Calculated properties

A neutral C interstitial defect in rhombohedral Nb4Rh (space group R-3m) (35-atom cell, Nb-rich) was studied in MACE-MPA-0 (machine-learned potential), where its defect formation energy equals 0.1 eV.

Within rVV10, a neutral Cu vacancy (site 1 of 2) in tetragonal NiCu2Al (space group I-4m2) (32-atom cell, from the pure elements) (remark: doubtful: it includes the strain energy of another functional's geometry) is found to have a defect formation energy of 0.8 eV.

Within PET-MAD-S 1.6 (machine-learned potential), a neutral Zn vacancy (site 1 of 3) in orthorhombic Sr5Zn6 (space group Cmmm) (33-atom cell, Sr-rich) is found to have a defect formation energy of 0.3 eV.

Within MACE-MPA-0 (machine-learned potential), a neutral H interstitial defect in tetragonal PtNi4 (space group I4/m) (30-atom cell, Ni-rich) is found to have a defect formation energy of 0.1 eV.

A neutral Ag vacancy in orthorhombic Sc5Co2Ag (space group Fmmm) (32-atom cell, from the pure elements) was studied in HSE06 (remark: doubtful: it includes the strain energy of another functional's geometry), where its defect formation energy equals 1.1 eV.

A neutral Sn vacancy (site 2 of 2) in TaSn3Se8 (space group P-3m1) (36-atom cell, from the pure elements) was studied in vdW-DF-C09 (remark: doubtful: it includes the strain energy of another functional's geometry), where its defect formation energy equals 4.1 eV.

A neutral Si vacancy (site 1 of 7) in monoclinic ordered Ge0.5625Si0.4375 (space group Cm) (48-atom cell, Si-rich) was studied in GGA-PBEsol, where its defect formation energy equals 2.6 eV.

A neutral In vacancy in orthorhombic Ca5Cu2In (space group Fmmm) (32-atom cell, from the pure elements) was studied in vdW-DF2 (remark: doubtful: it includes the strain energy of another functional's geometry), where its defect formation energy equals 1.7 eV.

Neutral antisite B on the As sublattice (next to 2 Ga and 2 In) in tetragonal InGa4BAs6 (space group P-4m2) (24-atom cell, from the pure elements) was studied in r²SCAN, where its defect formation energy equals 2.7 eV.

A neutral Al interstitial in Mg9In2Al (space group P4/mmm) (48-atom cell, from the pure elements) was studied in LDA (remark: doubtful: it includes the strain energy of another functional's geometry), where its defect formation energy equals 1.3 eV.

Within r2SCAN+SOC, neutral antisite Y on the Ga sublattice in tetragonal YCu2Ga2 (space group I4/mmm) (25-atom cell, from the pure elements) (remark: doubtful: it includes the strain energy of another functional's geometry) is found to have a defect formation energy of 2.0 eV.

Within r²SCAN, a neutral As-on-Ga antisite (site 2 of 3) in Ga3P2As (space group Cc) (36-atom cell, from the pure elements) is found to have a defect formation energy of 2.8 eV.

Within r2SCAN+SOC, a neutral Y-on-Au antisite (8-fold site) in Y5RhAu4 (space group P4/mmm) (40-atom cell, from the pure elements) (remark: doubtful: it includes the strain energy of another functional's geometry) is found to have a defect formation energy of 3.1 eV.

Within GGA-PBEsol, a neutral C interstitial in BaCu2GaS4 (space group I-42m) (32-atom cell, from the pure elements) is found to have a defect formation energy of 2.8 eV.

Within r²SCAN, a neutral Sn vacancy in hexagonal Pd5AgSn3 (space group P6_3/mcm) (36-atom cell, from the pure elements) is found to have a defect formation energy of 1.6 eV.

A neutral Zr interstitial in tetragonal ZrIrIn5 (space group P4/mmm) (28-atom cell, from the pure elements) was studied in r²SCAN, where its defect formation energy equals 1.3 eV.

A neutral Si vacancy (site 5 of 7) in Sn5Si7 (space group Pmm2) (24-atom cell, Sn-rich) was studied in mBEEF (remark: doubtful: it includes the strain energy of another functional's geometry), where its defect formation energy equals 2.9 eV.

Neutral antisite Sb on the P sublattice (site 3 of 3) in triclinic In6P3As2Sb (space group P1) (36-atom cell, from the pure elements) was studied in r²SCAN, where its defect formation energy equals 0.3 eV.

Within HSE06, a neutral S vacancy (site 8 of 8) in trigonal ordered Mg0.25Hg0.125Zn0.625S (space group P3m1) (64-atom cell, from the pure elements) (remark: doubtful: it includes the strain energy of another functional's geometry) is found to have a defect formation energy of 4.0 eV.

A neutral Au vacancy (site 1 of 4) in trigonal Au4In3Sb3 (space group P3m1) (30-atom cell, from the pure elements) was studied in HSE06 (remark: doubtful: it includes the strain energy of another functional's geometry), where its defect formation energy equals 0.6 eV.

A neutral Ta vacancy (site 2 of 3) in rhombohedral Ta3WC3 (space group R3m) (28-atom cell, from the pure elements) was studied in GGA-PBEsol, where its defect formation energy equals 4.3 eV.

Within rMS-RPBEl, a neutral Tl vacancy in a sheet of RuTlOCl4 (28-atom cell, from the pure elements) (remark: doubtful: it includes the strain energy of another functional's geometry) is found to have a defect formation energy of 1.9 eV.

Within HSE06, a neutral O vacancy (next to 1 Ca and 1 Sn) in trigonal Ba3CaSn2O9 (space group P-3m1) (30-atom cell, from the pure elements) (remark: doubtful: it includes the strain energy of another functional's geometry) is found to have a defect formation energy of -2.0 eV.

A neutral In vacancy (site 2 of 2) in rhombohedral KYIn2I6 (space group R3) (30-atom cell, from the pure elements) was studied in WC (remark: doubtful: it includes the strain energy of another functional's geometry), where its defect formation energy equals 1.3 eV.